Simulation summary

compound & space group & case & theory & remark & isotropic ¹⁷⁷Hf hyperfine coupling a [MHz] & axial ¹⁷⁷Hf hyperfine coupling b (A∥ = a + 2b) [MHz] \\
\hline
hafnium zirconate & Pc & La-vacancy pair (La$_{Hf}$–V$_{O}$), polar orthorhombic phase, Hf and Zr in alternate (001) planes, charge 0, spin 1/2, on the O site with 2 Hf and 1 Zr at a mean 2.11 Å, about C1 symmetry, nucleus: Hf with 6 O at 2.03 to 2.22 Å, 3.6 Å from the atom with the most spin & DD-PBE0 on HSE06 geometries & the isotropic part lacks core polarization & 54.2 & 8.32 \\
monoclinic HfO2 & P21/c & Nb on Hf's site next to S on O's site, charge 0, spin 1/2, on the O site with 3 Hf at a mean 2.08 Å, about C1 symmetry, nucleus: Hf with 7 O at 2.04 to 2.25 Å, 3.35 Å from the atom with the most spin & DFT-HSE06 & hardly checked against measurements for such a metal; the isotropic part lacks core polarization & 15.5 & -0.37 \\